With MACE-MPA-0 (machine-learned potential), we obtain for Cd1 S3 Sn2 (Cmmm, orthorhombic) (Amm2 configuration) a ΔH$_{f}$ of -0.42 eV atom⁻¹.

With HSE06+D3(BJ), we obtain for Ta2WS4Se2 (P3m1) a ΔH$_{f}$ of -1.05 eV atom⁻¹.

With hybrid DFT (HSE06), we obtain for Al3 Fe1 Hf3 Pt2 (P$\bar{6}$2m, hexagonal) a ΔH$_{f}$ of -0.83 eV atom⁻¹.

With MACE-MPA-0 (machine-learned potential), we obtain for KLiSe (P4/nmm) a ΔH$_{f}$ of -1.23 eV atom⁻¹.

With DFT-PBEsol, we obtain for Mo1 Ta6 W5 (Immm, orthorhombic) a ΔH$_{f}$ of -0.12 eV atom⁻¹.

With r²SCAN+D3(BJ), we obtain for Br3 C1 F3 Si1 (C2/m, monoclinic) a ΔH$_{f}$ of -1.42 eV atom⁻¹.

Calculations on Ag1 Br5 Cl1 Cs2 Sn1 (I4mm, tetragonal) with DFT-PBEsol yield a ΔH$_{f}$ of -1.28 eV atom⁻¹.

Calculations on Pb3 Se5 Sn2 (I4/mmm, tetragonal) with DFT (r2SCAN) yield a ΔH$_{f}$ of -0.57 eV atom⁻¹.

With HSE06+D3(BJ), we obtain for Bi2 In4 Se9 (P$\bar{1}$, triclinic) (remark: doubtful: it includes the strain energy of another functional's geometry) a ΔH$_{f}$ of -0.55 eV atom⁻¹.

With SevenNet-0 (machine-learned potential), we obtain for Al1 Fe2 Mn1 (I4/mmm, tetragonal) a ΔH$_{f}$ of -0.24 eV atom⁻¹.

Calculations on UPtGa5 (P4/mmm) with DFT (LDA) yield a ΔH$_{f}$ of -0.43 eV atom⁻¹.

With DFT-PBEsol, we obtain for ordered Ga$_{0.8}$Al$_{0.2}$P$_{0.6}$As$_{0.4}$ (Imm2, orthorhombic) a ΔH$_{f}$ of -0.40 eV atom⁻¹.

Calculations on Fe3 Ni4 Ta2 (C2/m, monoclinic) with DFT (r2SCAN) (remark: doubtful: it includes the strain energy of another functional's geometry) yield a ΔH$_{f}$ of -0.08 eV atom⁻¹.

With MS0, we obtain for Ba1 Cu2 O3 (Cmmm, orthorhombic) (remark: doubtful: it includes the strain energy of another functional's geometry) a ΔH$_{f}$ of -1.44 eV atom⁻¹.

With DFT (r2SCAN), we obtain for Al4 Cu2 Mo1 Nb1 (C222, orthorhombic) a ΔH$_{f}$ of -0.18 eV atom⁻¹.

With DFT (r2SCAN), we obtain for RuAuF6 (R-3m) a ΔH$_{f}$ of -1.57 eV atom⁻¹.